Simulation summary

1. AlNiRuTi (P4mm), Sc dopant on a Ti site (Sc$_\text{Ti}$), x_Sc = 25%: MS2 DOS near E$_{F}$ (about ±0.4 eV) 0.346 states/eV per atom
2. Ru$_{4}$Mo (P-6m2): DFT-PBEsol DOS near E$_{F}$ (about ±0.4 eV) 0.909 states/eV per atom
3. VWC$_{2}$ (Pmm2), B dopant on a C site (B$_\text{C}$) (next to 4 V and 2 W), x_B = 25%: DFT-PBEsol DOS near E$_{F}$ (about ±0.4 eV) 0.793 states/eV per atom
4. ZrMoN2 (P-6m2), neutral H interstitial, 32-atom cell: DFT (LDA) DOS near E$_{F}$ (about ±0.4 eV) 0.418 states/eV per atom